Calculated properties

Q: What does RPBE give for Al6Re [Cmcm] (remark: not checked against measurements)?
A: The Fermi surface area summed over both spins is 10.2 Å⁻², the mean Fermi velocity is 5.59 ×10⁵ m/s and the density of states at the Fermi level is 0.217 states/(eV atom).

Q: What does LAK give for LuOs2Si2 [I4/mmm] (remark: not checked against measurements)?
A: The Fermi surface area summed over both spins is 25.9 Å⁻², the mean Fermi velocity is 5.33 ×10⁵ m/s and the density of states at the Fermi level is 0.534 states/(eV atom).

Q: What does HSE06 give for rock-salt HfN [Fm-3m] (remark: not checked against measurements)?
A: The Fermi surface area summed over both spins is 46.2 Å⁻², the mean Fermi velocity is 13.1 ×10⁵ m/s and the density of states at the Fermi level is 0.266 states/(eV atom).

Q: What does r2SCAN give for Ti5Si3 [P63/mcm] (remark: not checked against measurements)?
A: The Fermi surface area summed over both spins is 13.8 Å⁻², the mean Fermi velocity is 2.94 ×10⁵ m/s and the density of states at the Fermi level is 0.467 states/(eV atom).

Q: What does r2SCAN give for NbRh [Pmma] (remark: not checked against measurements; the lattice has imaginary phonons at 295 K in one or more functionals)?
A: The Fermi surface area summed over both spins is 37.6 Å⁻², the mean Fermi velocity is 4.98 ×10⁵ m/s and the density of states at the Fermi level is 0.813 states/(eV atom).

Q: What does LAK give for CaAg2Ge2 [I4/mmm] (remark: not checked against measurements)?
A: The Fermi surface area summed over both spins is 19.3 Å⁻², the mean Fermi velocity is 9.29 ×10⁵ m/s and the density of states at the Fermi level is 0.268 states/(eV atom).

Q: What does r2SCAN give for Mg2Ni3P [R-3m] (remark: not checked against measurements)?
A: The Fermi surface area summed over both spins is 29.3 Å⁻², the mean Fermi velocity is 5.36 ×10⁵ m/s and the density of states at the Fermi level is 0.516 states/(eV atom).

Q: What does RPBE give for orthorhombic PtSi [Pnma] (remark: not checked against measurements; the lattice has imaginary phonons at 295 K in one or more functionals)?
A: The Fermi surface area summed over both spins is 17.7 Å⁻², the mean Fermi velocity is 7.49 ×10⁵ m/s and the density of states at the Fermi level is 0.244 states/(eV atom).

Task: estimate the HSE06 result for Ni2VAl [Fm-3m] (remark: not checked against measurements; the lattice has imaginary phonons at 295 K in one or more functionals; this method has a lower state, which isn't used).
Answer: Fermi surface area summed over both spins 26.3 Å⁻², mean Fermi velocity 4.55 ×10⁵ m/s and density of states at the Fermi level 0.439 states/(eV atom)

Q: What does RPBE give for Li2AuIn [F-43m] (remark: not checked against measurements)?
A: The Fermi surface area summed over both spins is 29.4 Å⁻², the mean Fermi velocity is 10.6 ×10⁵ m/s and the density of states at the Fermi level is 0.324 states/(eV atom).

Task: estimate the LAK result for Pt2CuIn [P4/mmm] (remark: not checked against measurements).
Answer: Fermi surface area summed over both spins 20.6 Å⁻², mean Fermi velocity 8.64 ×10⁵ m/s and density of states at the Fermi level 0.254 states/(eV atom)

Q: What does HSE06 give for CsCl-type PdCu (remark: not checked against measurements)?
A: The Fermi surface area summed over both spins is 24.7 Å⁻², the mean Fermi velocity is 11.2 ×10⁵ m/s and the density of states at the Fermi level is 0.182 states/(eV atom).

Q: What does LAK give for YIr2Si2 [I4/mmm] (remark: not checked against measurements)?
A: The Fermi surface area summed over both spins is 17.8 Å⁻², the mean Fermi velocity is 7.09 ×10⁵ m/s and the density of states at the Fermi level is 0.358 states/(eV atom).

Task: estimate the TASK result for Pd2Be [I4/mmm] (remark: not checked against measurements).
Answer: Fermi surface area summed over both spins 33.4 Å⁻², mean Fermi velocity 10.5 ×10⁵ m/s and density of states at the Fermi level 0.248 states/(eV atom)

Task: estimate the LAK result for C15 Al2Sc (remark: not checked against measurements).
Answer: Fermi surface area summed over both spins 22.1 Å⁻², mean Fermi velocity 5.18 ×10⁵ m/s and density of states at the Fermi level 0.530 states/(eV atom)

Task: estimate the LAK result for D022 Al3V (tetragonal D0_22-ordered, space group I4/mmm (No. 139)) (remark: not checked against measurements).
Answer: Fermi surface area summed over both spins 3.25 Å⁻², mean Fermi velocity 2.69 ×10⁵ m/s and density of states at the Fermi level 0.189 states/(eV atom)

Task: estimate the HSE06 result for Li2AgSn [F-43m] (remark: not checked against measurements).
Answer: Fermi surface area summed over both spins 25.1 Å⁻², mean Fermi velocity 11.8 ×10⁵ m/s and density of states at the Fermi level 0.237 states/(eV atom)

Task: estimate the r2SCAN result for MoPt2 [Immm] (remark: not checked against measurements; the lattice has imaginary phonons at 295 K in one or more functionals).
Answer: Fermi surface area summed over both spins 36.4 Å⁻², mean Fermi velocity 6.33 ×10⁵ m/s and density of states at the Fermi level 0.602 states/(eV atom)

Q: What does PBEsol give for Rh2Si [Pnma] (remark: not checked against measurements)?
A: The Fermi surface area summed over both spins is 23.3 Å⁻², the mean Fermi velocity is 2.81 ×10⁵ m/s and the density of states at the Fermi level is 0.789 states/(eV atom).

Q: What does PBEsol give for fcc Cu (remark: not checked against measurements)?
A: The Fermi surface area summed over both spins is 46.9 Å⁻², the mean Fermi velocity is 11.0 ×10⁵ m/s and the density of states at the Fermi level is 0.299 states/(eV atom).

Task: estimate the LAK result for NaCl-type SnAs (remark: not checked against measurements).
Answer: Fermi surface area summed over both spins 31.3 Å⁻², mean Fermi velocity 15.2 ×10⁵ m/s and density of states at the Fermi level 0.305 states/(eV atom)

Q: What does TASK give for face-centered cubic Pb (remark: not checked against measurements; the lattice has imaginary phonons at 295 K in one or more functionals)?
A: The Fermi surface area summed over both spins is 36.9 Å⁻², the mean Fermi velocity is 15.9 ×10⁵ m/s and the density of states at the Fermi level is 0.459 states/(eV atom).

Task: estimate the PBEsol result for Pd2B [Pnnm] (remark: not checked against measurements).
Answer: Fermi surface area summed over both spins 25.8 Å⁻², mean Fermi velocity 7.93 ×10⁵ m/s and density of states at the Fermi level 0.269 states/(eV atom)

Task: estimate the RPBE result for fcc Ir [Fm-3m] (remark: not checked against measurements).
Answer: Fermi surface area summed over both spins 81.0 Å⁻², mean Fermi velocity 8.17 ×10⁵ m/s and density of states at the Fermi level 0.958 states/(eV atom)

Task: estimate the r2SCAN result for B27 TiSi (remark: not checked against measurements).
Answer: Fermi surface area summed over both spins 9.80 Å⁻², mean Fermi velocity 3.93 ×10⁵ m/s and density of states at the Fermi level 0.236 states/(eV atom)

Q: What does r2SCAN + spin-orbit coupling give for L10 PdZn [P4/mmm] (remark: not checked against measurements)?
A: The Fermi surface area summed over both spins is 27.9 Å⁻², the mean Fermi velocity is 12.2 ×10⁵ m/s and the density of states at the Fermi level is 0.204 states/(eV atom).

Task: estimate the HSE06 result for LuPdAl [P-62m] (remark: not checked against measurements; the lattice has imaginary phonons at 295 K in one or more functionals).
Answer: Fermi surface area summed over both spins 24.8 Å⁻², mean Fermi velocity 6.62 ×10⁵ m/s and density of states at the Fermi level 0.485 states/(eV atom)

Task: estimate the r2SCAN + spin-orbit coupling result for Ag2ScAl [Fm-3m] (remark: not checked against measurements).
Answer: Fermi surface area summed over both spins 21.6 Å⁻², mean Fermi velocity 6.75 ×10⁵ m/s and density of states at the Fermi level 0.389 states/(eV atom)

Q: What does TASK give for NbRh3 [P63/mmc] (remark: not checked against measurements)?
A: The Fermi surface area summed over both spins is 34.3 Å⁻², the mean Fermi velocity is 5.68 ×10⁵ m/s and the density of states at the Fermi level is 0.590 states/(eV atom).

Q: What does PBEsol give for LiCu2Si [Fm-3m] (remark: not checked against measurements)?
A: The Fermi surface area summed over both spins is 33.9 Å⁻², the mean Fermi velocity is 10.9 ×10⁵ m/s and the density of states at the Fermi level is 0.223 states/(eV atom).

Task: estimate the r2SCAN + spin-orbit coupling result for W [Im-3m] (remark: not checked against measurements).
Answer: Fermi surface area summed over both spins 29.8 Å⁻², mean Fermi velocity 9.69 ×10⁵ m/s and density of states at the Fermi level 0.340 states/(eV atom)

Task: estimate the RPBE result for CaCu2Ge2 [I4/mmm] (remark: not checked against measurements).
Answer: Fermi surface area summed over both spins 23.9 Å⁻², mean Fermi velocity 8.74 ×10⁵ m/s and density of states at the Fermi level 0.320 states/(eV atom)